DFT results

[r2SCAN meta-GGA] orthorhombic LaY3Au2 (Pmc21): calculated bandgap energy = 0.0 eV
[r²SCAN+rVV10] triclinic C14H11Br2Cu2N5 (P-1): calculated bandgap energy = 0.5 eV
[r2SCAN meta-GGA] orthorhombic YMg (Cmmm): calculated bandgap energy = 0.0 eV
[HSE06 hybrid DFT] orthorhombic ZrTi4N6 (Cmcm): calculated bandgap energy = 0.0 eV